DFT results

We ran AM05 on tetragonal CdCuSe₄Zn₂ [I4̄2m, No. 121] (at the lattice parameters of MgCuZn₂Se₄) and found that its DOS within ~0.2 eV of E_F is 0.566 states/eV per atom.
When Mo2Al2C [P63/mmc] (on the lattice of Mo2Ga2C) is calculated with r²SCAN, the DOS within ~0.2 eV of E_F is 0.387 states/eV per atom.
When SnPdTe3Se [P3m1] is calculated with HSE, the DOS within ~0.2 eV of E_F is 0.355 states/eV per atom.
When hexagonal Co₇Ti [P6̄m2, No. 187] is calculated with r²SCAN (remark: doubtful), the net spin moment is 1.22 μB/atom.
When Fe4Co3Mn [Pmmm] is calculated with GGA-PBEsol (remark: doubtful), the bulk modulus is 201 GPa.
When reidite (ZrSiO4) [I41/a] is calculated with DD-r2SCANH, the photon energy at which the absorption coefficient reaches 10 μm⁻¹ is 7.043 eV, the reflectivity R(λ = 589 nm) is 9.859 %, the refractive index at 589 nm is 1.915, the k at 589 nm is 0.000, the refractive index at 193 nm is 2.231 and the k at 193 nm is 0.000. As measured, ZrSiO4 (zircon, I41/amd) has a refractive index of 1.923 (at 589.3 nm, 293 K).
We ran r2SCAN+SOC on hexagonal GeLaZn [P6₃/mmc, No. 194] and found that its DOS within ~0.2 eV of E_F is 0.606 states/eV per atom.
We ran GGA-PBEsol on Ti3Ni2Ga3 [P-62m] (on the lattice of Ti3Ru2Ga3) and found that its computed band gap is 0.00 eV.
We ran HSE on tetragonal NpPd₂Si₂ [I4/mmm, No. 139] (biaxially strained by +3.6% in the (110) plane, cell otherwise fixed) (remark: not the ground state; doubtful: the cell isn't fully relaxed) and found that its DOS within ~0.2 eV of E_F is 0.495 states/eV per atom, its spin polarisation near the Fermi level is -9.44 %, its largest single-site spin moment (m_max) is 3.849 μB, its strain energy is 40.72 meV/atom and its average in-plane stress (σ_xx + σ_yy)/2 (tensile > 0) is 9.334 GPa.
We ran GGA-PBEsol on tetragonal Ni₂Pt₅RuTi₂ [P4/mmm, No. 123] and found that its atomic volume is 13.9 Å^3/atom.
We ran r²SCAN on hexagonal GaN₂Ti₃ [P6₃/mmc, No. 194] (pressurized to 2.5 GPa) and found that its computed band gap is 0.00 eV.
When CuNi2AuIn2 [Cmmm] (+3% uniaxial strain along [001], other dimensions held) is calculated with r²SCAN, the DOS within ~0.2 eV of E_F is 0.593 states/eV per atom, the strain energy is 8.259 meV/atom and the stress along the uniaxial loading direction (positive for tension) is 5.266 GPa.
When Ge3Si2C [P3m1] (+4.5% shear strain between [11-20] and [0001]) is calculated with GGA-PBEsol, the DOS within ~0.2 eV of E_F is 0.134 states/eV per atom, the strain energy is 5.797 meV/atom and the shear component of the stress tensor is 2.294 GPa.
When HgN2 [C2/m] is calculated with GGA-PBEsol, the hole effective mass (harmonic mean over directions) is 0.496 m0.
When hexagonal NbSi₂ [P6/mmm, No. 191] is calculated with r²SCAN, the crystallographic density D_x is 5.673 g cm⁻³, the average nearest-neighbour interatomic distance is 2.561 Å, the a is 4.374 Å, the lattice parameter c is 2.633 Å and the shortest interatomic distance involving Nb is 2.633 Å. Experimentally, NbSi2 (P6222) has a density of 5.7 g/cm³ (X-ray).
When tetragonal Ag₄AlSc₅ [P4/mmm, No. 123] (-0.75% (100) biaxial strain) is calculated with HSE, the DOS within ~0.2 eV of E_F is 0.534 states/eV per atom, the strain energy is 0.712 meV/atom and the average in-plane stress (σ_xx + σ_yy)/2 (tensile > 0) is -0.608 GPa.
We ran r²SCAN on tetragonal BiO₄S₈Sc₇ [I4mm, No. 107] and found that its atomic volume is 17.9 Å^3/atom.
We ran HSE on hexagonal MgPdY [P6̄2m, No. 189] and found that its DOS within ~0.2 eV of E_F is 0.577 states/eV per atom.
We ran GLLB-SC on orthorhombic LiO₃Ta [Pnma, No. 62] (pressurized to 6 GPa) and found that its computed minimum vertical band gap is 5.522 eV. Experiment gives LiO3Ta (R3c) at ambient pressure a smallest direct gap of 4.9 eV (298 K).
We ran HISS on tetragonal Hg₂Mg₂Sr [I4/mmm, No. 139] and found that its computed band gap is 0.00 eV.
We ran rev-vdW-DF2 on tetragonal Au₂S₄W [I4̄2m, No. 121] (remark: doubtful) and found that its atomic volume is 23.4 Å^3/atom.
When Hf2TiGe2 [P4/mbm] is calculated with GGA-PBEsol, the bulk modulus is 146 GPa.
When triclinic CuO₆Y₃ [P1̄, No. 2] is calculated with r²SCAN, the electron effective mass m* is 2.02 m0.
When In2AlP2As [P3m1] (+1.6% biaxial strain in the (0001) plane) is calculated with r2SCANh, the computed minimum vertical band gap is 1.516 eV.
When C10H10F6IN2P [C2/m] (-1% biaxial strain in the (100) plane) is calculated with LDA, the hole effective mass (harmonic mean over directions) is 1.666 m0.
We ran PET-OMAD-S (machine-learned potential) on triclinic Mg₁₀N₄S₃Se [P1, No. 1] and found that its Hill-averaged shear modulus G_H is 44.73 GPa, its Hill Young's modulus E_H is 114.5 GPa, its isotropic Poisson ratio (VRH) is 0.280, its longitudinal wave speed c_L in a polycrystal is 7.101 km/s, its polycrystalline transverse sound velocity is 3.925 km/s and its elastic-constant Debye temperature T_D is 527.1 K.
We ran GGA-PBEsol on cubic Pd₂Yb [Fd3̄m, No. 227] (remark: doubtful: two programs disagree under PBEsol) and found that its enthalpy of formation is -0.86 eV atom⁻¹.
When cubic Cd₇Pt [Fm3̄m, No. 225] is calculated with LDA, the DOS within ~0.2 eV of E_F is 0.311 states/eV per atom.
We ran GAM on orthorhombic Sc₂Se₂SnTe₂ [Imm2, No. 44] (remark: doubtful) and found that its hole effective mass (harmonic mean over directions) is 0.199 m0.
When Ru2Al3 [I4/mmm] (+1.5% uniaxial strain along [100]) is calculated with r²SCAN (remark: doubtful: the average over energy may be far from the value at the Fermi level itself, and can even change the other way), the DOS within ~0.2 eV of E_F is 0.229 states/eV per atom.
We ran HSE on Sr2Cu3O5 [Cmmm] (+1.6% uniaxial strain along [100]) and found that its computed band gap is 0.00 eV.
We ran HSE on tetragonal Al₄Hf₂Zr [I4/mmm, No. 139] and found that its DOS within ~0.2 eV of E_F is 0.421 states/eV per atom.